{"formula": "cubic YMg (110)/tetragonal PbTiO3 (100)", "xc": "r²SCAN+rVV10 with HSE06 band edges", "remark": "this method failed a lab check: a barrier's change between two metals on one substrate", "ΦBn [eV]": 0.16, "ΦBp [eV]": 2.69}
{"formula": "BaWO4 (001) covered by Au (001)", "xc": "r²SCAN+rVV10 with HSE06 band edges", "ΦBn [eV]": 2.76}